First-principles data

According to DFT (r2SCAN), Mg3IrGa3 (C2/m) has a CIELAB lightness L* of 82, a CIE a* of 3, a color parameter b* of 2 and a chroma in the CIE L*a*b* colour space of 3.
According to DFT (r2SCAN), trigonal Ba1 P2 Pd2 Sr1 (P-3m1) has a CIELAB lightness L* of 70, a CIE a* of 12, a color parameter b* of -4 and a chroma in the CIE L*a*b* colour space of 12.
According to DFT (r2SCAN), Sc2MgCu (P4/mmm) has a CIELAB lightness L* of 80, a CIE a* of -3, a color parameter b* of 11 and a chroma in the CIE L*a*b* colour space of 11.
According to DFT (r2SCAN), NiTa$_4$Ge (I422, tetragonal) has a CIELAB lightness L* of 75, a CIE a* of 2, a color parameter b* of -1 and a chroma in the CIE L*a*b* colour space of 2.
According to DFT (r2SCAN), Ni$_3$La (R$\bar{3}$m, rhombohedral) has a CIELAB lightness L* of 81, a CIE a* of 2, a color parameter b* of 3 and a chroma in the CIE L*a*b* colour space of 3.
At the DFT (r2SCAN) level, Ca4Ga3Sn (Pmm2) shows a CIELAB lightness L* of 74, a CIE a* of -2, a color parameter b* of 7 and a chroma in the CIE L*a*b* colour space of 7.
At the DFT (r2SCAN) level, Ca3Au9Al2 (Immm) shows a CIELAB lightness L* of 86, a CIE a* of -1, a color parameter b* of 5 and a chroma in the CIE L*a*b* colour space of 5.
According to r2SCAN+rVV10, In$_3$Te$_4$ (C2/m, monoclinic) has a CIELAB lightness L* of 69, a CIE a* of 1, a color parameter b* of 0.00 and a chroma in the CIE L*a*b* colour space of 1.
According to DFT (r2SCAN), CeTcMnSi2 (I-4m2) has a CIELAB lightness L* of 77, a CIE a* of -2, a color parameter b* of 6 and a chroma in the CIE L*a*b* colour space of 6.
According to DFT (r2SCAN), GaAgSr$_2$ (P4/mmm, tetragonal) has a CIELAB lightness L* of 80, a CIE a* of 1, a color parameter b* of 6 and a chroma in the CIE L*a*b* colour space of 6.
According to DFT (r2SCAN), Mo$_6$Nb$_2$Ti (P$\bar{1}$, triclinic) has a CIELAB lightness L* of 82, a CIE a* of 1, a color parameter b* of 1 and a chroma in the CIE L*a*b* colour space of 1.
According to DFT (r2SCAN), monoclinic ErNi2B2 (C2/c) has a CIELAB lightness L* of 76, a CIE a* of -2, a color parameter b* of 6 and a chroma in the CIE L*a*b* colour space of 6.
According to DFT (r2SCAN), Cu3AsS4 (P-43m) has a CIELAB lightness L* of 60, a CIE a* of 2, a color parameter b* of 4 and a chroma in the CIE L*a*b* colour space of 4.
At the DFT (r2SCAN) level, ZnPtPd (Cm, monoclinic) shows a CIELAB lightness L* of 83, a CIE a* of -1, a color parameter b* of 4 and a chroma in the CIE L*a*b* colour space of 4.
At the DFT (r2SCAN) level, Zn$_3$La (Cmcm, orthorhombic) shows a CIELAB lightness L* of 84, a CIE a* of -1, a color parameter b* of 0.00 and a chroma in the CIE L*a*b* colour space of 1.
At the DFT (r2SCAN) level, Zn$_2$RuMn (I4/mmm, tetragonal) shows a CIELAB lightness L* of 79, a CIE a* of -3, a color parameter b* of -3 and a chroma in the CIE L*a*b* colour space of 4.